Calculated properties

Q: What does DFT-LDA give for KSnP [R3m, rhombohedral]?
A: The heat of formation is -0.42 eV/atom.

Q: What does HISS+SOC give for IrSnTe [P21/c] (-1.5% biaxial strain in the (001) plane)?
A: The computed smallest valence-to-conduction band gap at the same k-point is 1.157 eV, the E_strained − E_unstrained is 9.408 meV atom⁻¹ and the average in-plane stress (tensile positive) is -4.665 GPa.

Task: estimate the PET-MAD-S 1.6 (machine-learned potential) result for Sr2Ag3In [Cm] (at 3 GPa).
Answer: lowest zone-center optical phonon frequency (negative if imaginary) 67.78 cm-1

Q: What does rVV10 give for Rb2Ca2H4ClF [I4/mmm, tetragonal]?
A: The bulk modulus is 32 GPa.

Task: estimate the DFT (r2SCAN) result for TiIr7 [Fm-3m, cubic] (+1% equibiaxial strain in (001)).
Answer: lowest zone-center optical phonon frequency (negative if imaginary) 98.17 cm-1

Task: estimate the hybrid DFT (HSE06) result for Sc3Ga2Al2N7 [R-3m, rhombohedral].
Answer: lowest zone-center optical phonon frequency (negative if imaginary) 85.40 cm-1

Q: What does DD-RSH-CAM give for rock-salt sodium chloride [Fm-3m, cubic] (+1.6% equibiaxial strain in (110))?
A: The computed smallest valence-to-conduction band gap at the same k-point is 8.627 eV.
Experimentally, unstrained NaCl (Fm-3m) has a band gap of 8.6 eV (298 K).

Task: estimate the WC result for Hf2Ru [P-3m1].
Answer: DOS within ~0.2 eV of EF 1.205 states/eV per atom